DFT results

When Sc4CuRuAg4 in Cmmm is calculated with DFT-PBEsol (remark: doubtful: the cell and its end members may not have kept one structure), the energy of mixing ΔE_mix (reference states: Sc2RuAg2 and Sc2CuAg2, both in space group I4/mmm) is 5.025 meV atom⁻¹.